First-principles data

A C atom (bonded to H and 2 C) of intact adsorbed acetylacetone (enol) on fluorinated monoclinic HfO2(001), with 7.6 bridging F per nm² (coverage 0.95 per nm²) was studied in r2SCAN on r2SCAN+rVV10 geometries (remark: one of several forms of this termination; the surface is metastable, as it has a lower form), where its ground-state partial charge on C from Bader analysis equals 0.24 e, its C Bader charge (core-hole state, incl. hole charge) equals -1.27 e and its Bader electrons gained by the adsorbate upon core-hole creation (overestimates the charge transfer) equals 0.10.
Within r2SCAN on r2SCAN+rVV10 geometries, a C atom (bonded to H, 2 C and Ru; C-C 1.49 to 1.50 Å, C-Ru 2.16 Å) of intact adsorbed RuCp2 on clean Rh(111) surface (coverage 1.01 per nm²) (remark: partly dissociated, with a bond stretched by over 18%; at best metastable, as a reacted form is lower) is found to have a ground-state partial charge on C from Bader analysis of -0.11 e, a C Bader charge (core-hole state, incl. hole charge) of -1.06 e and a Bader electrons gained by the adsorbate upon core-hole creation (overestimates the charge transfer) of 0.90.
A C atom (in CHF; bonded to H and F, and to N of the surface) of reacted CHF3 (split into CHF (on N) and 2 × F (on Si)) on clean β-Si₃N₄(0001) surface (coverage 0.67 per nm²) was studied in r2SCAN on r2SCAN+rVV10 geometries (remark: the surface is metastable, as it has a lower form; other products may be lower; less sure, as electrons probably drifted into a level that the hole pulls down), where its C Bader charge (core-hole state, incl. hole charge) equals 0.18 e and its Bader electrons gained by the adsorbate upon core-hole creation (overestimates the charge transfer) equals 1.54.
Within r2SCAN on r2SCAN+rVV10 geometries, a C atom (in a molecule with no bond to the surface; bonded to H, O and C) of intact adsorbed butanal on (101) surface of α-cristobalite SiO₂ bearing 2.4 trimethylsiloxy and 2.4 OH groups per square nanometer (coverage 0.61 per nm²) (remark: one of several forms of this termination; at best metastable, as a reacted form is lower; less sure, as electrons probably drifted into a level that the hole pulls down) is found to have a C Bader charge (core-hole state, incl. hole charge) of -0.06 e and a Bader electrons gained by the adsorbate upon core-hole creation (overestimates the charge transfer) of 0.16.
Within r2SCAN on r2SCAN+rVV10 geometries, a C atom (bonded to 2 H, C and Ru, and to W of the surface) of intact adsorbed RuCpEt(CO)2 on bare W(110) (coverage 0.88 per nm²) is found to have a ground-state partial charge on C from Bader analysis of -0.26 e, a C Bader charge (core-hole state, incl. hole charge) of -1.08 e and a Bader electrons gained by the adsorbate upon core-hole creation (overestimates the charge transfer) of 0.76.
A C atom (bonded to 3 H and C; one of 4 alike) of intact adsorbed SiH3(NiPr2) on clean cubic TaN(100) in a distorted geometry (coverage 0.65 per nm²) was studied in r2SCAN on r2SCAN+rVV10 geometries (remark: the thin slab distorts; the surface is metastable, as it has a lower form; at best metastable, as a reacted form is lower), where its ground-state partial charge on C from Bader analysis equals 0.04 e and its CLS_max − CLS_min for C 1s over like atoms (initial state) equals 0.09 eV.
Within r2SCAN on r2SCAN+rVV10 geometries, a C atom (bonded to 3 H and C; C-C 1.51 Å) of intact adsorbed Hf(NEtMe)4 on (0001) face of ruthenium with 25% of its hcp hollows filled by oxygen in a 2×2 superstructure (coverage 0.57 per nm²) is found to have a ground-state partial charge on C from Bader analysis of -0.06 e, a C Bader charge (core-hole state, incl. hole charge) of -1.12 e and a Bader electrons gained by the adsorbate upon core-hole creation (overestimates the charge transfer) of 0.46.
A C atom (in C3H9Si; bonded to 3 H and Si; one of 3 alike) of reacted SiHMe3 (split into C3H9Si (on O) and OH (with O from the slab, with no bond to the surface)) on bare Cu₂O(111) surface (coverage 0.81 per nm²) was studied in r2SCAN on r2SCAN+rVV10 geometries (remark: another termination may be more stable; the surface is metastable, as it has a lower form; includes a rearrangement of the slab; other products may be lower), where its ground-state partial charge on C from Bader analysis equals -0.80 e, its C Bader charge (core-hole state, incl. hole charge) equals -1.43 e, its Bader electrons gained by the adsorbate upon core-hole creation (overestimates the charge transfer) equals 0.11 and its CLS_max − CLS_min for C 1s over like atoms (initial state) equals 0.18 eV.
Ga on Si's site next to Ti on Si's site in 4H-SiC (P63mc) (4H polytype, charge -1, on the Si site with 4 C at 1.89 to 1.90 Å and the Si site with 4 C at 1.88 to 1.89 Å) was studied in r²SCAN, where its q_Bader(C) for one atom 4.4 Å from the defect center equals -2.76 e and its q_Bader(Si) for one atom 4.6 Å from the defect center equals 2.77 e.
A C atom (bonded to H and 2 C, and to Ge of the surface) of intact adsorbed RuCp2 on bare Si0.5Ge0.5(100), with buckled dimers (p(2×2)) (coverage 0.82 per nm²) was studied in r2SCAN on r2SCAN+rVV10 geometries (remark: one random arrangement of the alloy; partly dissociated, with a bond stretched by over 18%), where its ground-state partial charge on C from Bader analysis equals -0.24 e, its C Bader charge (core-hole state, incl. hole charge) equals -1.09 e and its Bader electrons gained by the adsorbate upon core-hole creation (overestimates the charge transfer) equals 0.55.
Within r2SCAN on r2SCAN+rVV10 geometries, a C atom (in a molecule with no bond to the surface; bonded to 2 H and 2 C; one of 2 alike) of intact adsorbed trimethyl(pyrrolidino)silane on hydroxyl-terminated α-Al₂O₃(0001) at a bridging OH coverage of 15.3 nm⁻² (coverage 0.73 per nm²) is found to have a ground-state partial charge on C from Bader analysis of 0.02 e, a C Bader charge (core-hole state, incl. hole charge) of -1.10 e, a Bader electrons gained by the adsorbate upon core-hole creation (overestimates the charge transfer) of 0.07 and a CLS_max − CLS_min for C 1s over like atoms (initial state) of 0.13 eV.
Within r2SCAN on r2SCAN+rVV10 geometries, a C atom (bonded to O and 2 C; one of 2 alike) of intact adsorbed Ru(acac)3 on clean Mo(110) surface (coverage 0.65 per nm²) (remark: partly dissociated, with a bond stretched by over 18%; at best metastable, as a reacted form is lower; a charge-transfer final state, so the main line may lie higher) is found to have a C Bader charge (core-hole state, incl. hole charge) of -0.42 e and a Bader electrons gained by the adsorbate upon core-hole creation (overestimates the charge transfer) of 0.99.